Simulation summary

Formula, System, Method, Remark, Result
Ir(CH2CHCH2)(CO)3* dissociation to Ir(CO)3* + CH2CHCH2* on CH2CHCH2-precovered Ir(211) (2.2 CH2CHCH2 nm⁻²), lateral cell area: 1.82 nm², rev-vdW-DF2, "this method missed its lab check on clean surfaces' barriers; it may split as it lands; only an estimate, as no saddle converged", activation energy from the adsorbed reactant 0.48 eV
reaction Co(tmeda)(CH3)Cl* → Co(tmeda)Cl* + CH3* on Co(0001), tmeda: tetramethylethylenediamine, rev-vdW-DF2, "this method missed its lab check; only an estimate, as no saddle converged", activation energy from the adsorbed reactant 0.50 eV
the reaction Ni(EtCp)2* → Ni(EtCp)* + (EtCp)* on Ni/Si-terminated NiSi(111) precovered with 1.3 (EtCp) per nm², 1.54 nm² cell, r²SCAN+rVV10//rev-vdW-DF2, the same calculation in rev-vdW-DF2 missed its lab check on clean surfaces' barriers; DFT didn't follow the whole path, activation energy from the adsorbed reactant 1.13 eV; reverse activation energy relative to the separately adsorbed products 3.80 eV
on-surface decomposition Al(N(CH3)2)* → Al* + N(CH3)2* over Al/Ru-terminated RuAl(110), -, rev-vdW-DF2, this method missed its lab check, activation energy from the adsorbed reactant 0.77 eV
reaction Ti(NH2)Cp2* → TiCp2(NH)* + H* on N/Ti-terminated TiN(100), -, r²SCAN+rVV10//rev-vdW-DF2, the same calculation in rev-vdW-DF2 missed its lab check, activation energy from the adsorbed reactant 1.09 eV
"Si2Cl6* → SiCl2SiCl3* + Cl* step on Co/Si-terminated CoSi(100) carrying 2.6 preadsorbed N,N'-dimethylacetamidinate (Me-amd) ligands per nm²", "1.56 nm² cell, Me-amd: N,N'-dimethylacetamidinate", r²SCAN+rVV10//rev-vdW-DF2, the same calculation in rev-vdW-DF2 missed its lab check on clean surfaces' barriers; the saddle has no imaginary mode on a rigid slab; the slab's lower magnetic state isn't used, "activation energy from the adsorbed reactant 0.17 eV; Ea,app (from the gas-phase reactant) -1.31 eV"
the reaction CH3C(CH2)OH* → CH3C(CH)OH* + H* on Al/Cu-terminated η2-CuAl(001) (axes b < c < a), -, rev-vdW-DF2, this method missed its lab check, "activation energy from the adsorbed reactant 1.54 eV; Ea,app (from the gas-phase reactant) -0.17 eV"
reaction Mo((CH3)3CN)2(N(CH3)2)2* → Mo(CH3C(CH2)(CH3)N)((CH3)3CN)(N(CH3)2)2* + H* on Si-terminated tetragonal MoSi2(112) precovered with 4.8 Cl per nm², lateral cell area: 1.65 nm², RPBE//rev-vdW-DF2, "the surface itself rearranges; the layer rearranges into a higher form than its reference, and a lower one may exist; the reactant is unbound in this method, so this means little", activation energy from the adsorbed reactant 2.50 eV
the reaction Si3H8* → SiH3SiH2* + SiH3* on Si-terminated tetragonal WSi2(112) precovered with 14.5 Si per nm², 1.24 nm² cell, RPBE//rev-vdW-DF2, "the surface itself rearranges; the layer rearranges into a lower form than its reference; an adsorbed state may be short-lived; the search may have missed a lower arrangement of the layer; the reactant is unbound in this method, so this means little", activation energy from the adsorbed reactant 1.28 eV
reaction Al(CH3CH(CH2)CH3)I* → Al(CH3CH(CH2)CH3)* + I* on Al/Cu-terminated θ-CuAl2(101), -, r²SCAN+rVV10//rev-vdW-DF2, the same calculation in rev-vdW-DF2 missed its lab check, activation energy from the adsorbed reactant 0.19 eV
the reaction MoCl4* → MoCl3* + Cl* on Mo(321) precovered with 7.2 CO per nm², 1.11 nm² cell, r²SCAN+rVV10//rev-vdW-DF2, "the same calculation in rev-vdW-DF2 missed its lab check on clean surfaces' barriers; the layer rearranges into a higher form than its reference, and a lower one may exist; only an estimate, as no saddle converged; further bonds break past the saddle", "activation energy from the adsorbed reactant 0.79 eV; Ea,app (from the gas-phase reactant) -3.01 eV; ΔΔE_TS (covered − clean, each vs. gas phase) 3.15 eV"
the reaction Rh(CH2CHCH2)(CO)2* → Rh(CH2CHCH2)(CO)* + CO* on Al/Rh-terminated RhAl(110) precovered with 4.0 C2H5 per nm², 1.01 nm² cell, r²SCAN+rVV10//rev-vdW-DF2, "the same calculation in rev-vdW-DF2 missed its lab check on clean surfaces' barriers; the layer rearranges into a higher form than its reference, and a lower one may exist", activation energy from the adsorbed reactant 0.22 eV
Hf(NH)Br4* → HfBr4* + NH* on Hf/N-terminated HfN(100), -, rev-vdW-DF2, "this method missed its lab check; the saddle has no imaginary mode on a rigid slab; the barrier may be too low, as DFT didn't follow the whole path", activation energy from the adsorbed reactant 1.99 eV
N2H4(ads) → 2 NH2(ads) on Ru(10-15) with 8.9 preadsorbed O atoms per nm², lateral cell area: 1.35 nm², RPBE//rev-vdW-DF2, "the layer rearranges into a higher form than its reference, and a lower one may exist; the search may have missed a lower arrangement of the layer", "activation energy from the adsorbed reactant 0.60 eV; reverse activation energy relative to the separately adsorbed products 2.50 eV; ΔΔE_TS (covered − clean, each vs. gas phase) 0.38 eV"
the reaction SiF3I* → SiF3* + I* on Si-terminated Mo5Si3(110), -, RPBE//rev-vdW-DF2, "the reactant is unbound in this method, so this means little", activation energy from the adsorbed reactant 0.26 eV
AlCl3* → AlCl2* + Cl* on Al/Ni-terminated NiAl(110) with 1.2 iPr-amd per nm², "1.64 nm² cell, iPr-amd: N,N'-diisopropylacetamidinate", rev-vdW-DF2, "this method missed its lab check on clean surfaces' barriers; the barrier may be too high, as the path starts above the reactants' lowest state", "activation energy from the adsorbed reactant 0.45 eV; Ea,app (from the gas-phase reactant) -1.14 eV"